Simulation summary

When the gas-phase dissociative electron attachment e⁻ + CuH(dmap) → CuH + dmap⁻ (dmap: 1-dimethylamino-2-propoxo) is calculated with PBE0-D3(BJ)//ωB97X-D3(BJ) (remark: not checked against measurements), the thermochemical threshold energy at 0 K is 0.98 eV.

We ran CCSD(T)//ωB97X-D3(BJ) on the RhF2⁻ + OH channel of dissociative attachment to RhF2(OH) in the gas phase (remark: not checked against measurements) and found that its thermochemical threshold energy at 0 K is -0.62 eV.

We ran B2GP-PLYP-D3(BJ)//ωB97X-D3(BJ) on Zn(OH)⁺ formation from gas-phase ZnCl(OH) (e⁻ + ZnCl(OH) → Zn(OH)⁺ + Cl + 2e⁻) (remark: not checked against measurements) and found that its thermochemical threshold energy at 0 K is 13.06 eV.

When the gas-phase ion-pair formation e⁻ + SiMe3(SMe) → SiMe3⁺ + SMe⁻ + e⁻ is calculated with r2SCAN-D4//ωB97X-D3(BJ) (remark: not checked against measurements), the thermochemical threshold energy at 0 K is 8.24 eV.

We ran PBE0-D3(BJ)//ωB97X-D3(BJ) on the gas-phase dissociative ionization e⁻ + WO2H → WO2⁺ + H + 2 e⁻ (remark: not checked against measurements) and found that its thermochemical threshold energy at 0 K is 11.99 eV.

We ran r2SCAN-D4//ωB97X-D3(BJ) on dissociative electron ionisation of an isolated SiH2BrI molecule giving neutral SiHBrI, H⁺ and 2 outgoing electrons (remark: not checked against measurements) and found that its thermochemical threshold energy at 0 K is 17.13 eV.

We ran r2SCAN-D4//ωB97X-D3(BJ) on the gas-phase dissociative electron attachment e⁻ + CF3SH → CF2SH + F⁻ (parent molecule: trifluoromethanethiol) (remark: not checked against measurements) and found that its thermochemical threshold energy at 0 K is 1.74 eV.

We ran r2SCAN-D4//ωB97X-D3(BJ) on the gas-phase dissociative ionization e⁻ + BEt2Cl → BEt2 + Cl⁺ + 2 e⁻ (remark: not checked against measurements) and found that its thermochemical threshold energy at 0 K is 18.27 eV.

We ran ωB97M-V//ωB97X-D3(BJ) on the gas-phase dissociative electron attachment e⁻ + TiMeF3 → TiMeF2⁻ + F (remark: not checked against measurements; a ground state's spin is unsure) and found that its thermochemical threshold energy at 0 K is 5.05 eV.

When the gas-phase dissociative electron attachment e⁻ + HfCp(OMe)2 → Hf(OMe)2⁻ + Cp is calculated with PBE0-D3(BJ)//ωB97X-D3(BJ) (remark: not checked against measurements), the thermochemical threshold energy at 0 K is 3.99 eV.

We ran ωB97M-V//ωB97X-D3(BJ) on the gas-phase dissociative electron attachment e⁻ + InH2Ph → InHPh + H⁻ (remark: not checked against measurements) and found that its thermochemical threshold energy at 0 K is 2.33 eV.

We ran B2GP-PLYP-D3(BJ)//ωB97X-D3(BJ) on the gas-phase dissociative ionization e⁻ + Si(iPr)F3 → SiF3 + iPr⁺ + 2 e⁻ (remark: not checked against measurements) and found that its thermochemical threshold energy at 0 K is 11.27 eV.

We ran PBE0-D3(BJ)//ωB97X-D3(BJ) on the gas-phase dissociative electron attachment e⁻ + Mo(PF3)4 → Mo(PF3)3 + PF3⁻ (remark: not checked against measurements) and found that its thermochemical threshold energy at 0 K is 1.79 eV.

When the AlH⁻ + PH3 channel of dissociative attachment to AlH(PH3) in the gas phase is calculated with r2SCAN-D4//ωB97X-D3(BJ) (remark: not checked against measurements), the thermochemical threshold energy at 0 K is -0.05 eV.

We ran PBE0-D3(BJ)//ωB97X-D3(BJ) on dissociative electron ionisation of an isolated GaHBr2 molecule giving neutral GaBr2, H⁺ and 2 outgoing electrons (remark: not checked against measurements) and found that its thermochemical threshold energy at 0 K is 16.66 eV.

When the Cl-loss channel forming C2H3⁻ in DEA to gaseous C2H3Cl (parent molecule: chloroethylene) is calculated with ωB97M-V//ωB97X-D3(BJ) (remark: not checked against measurements), the thermochemical threshold energy at 0 K is 3.37 eV.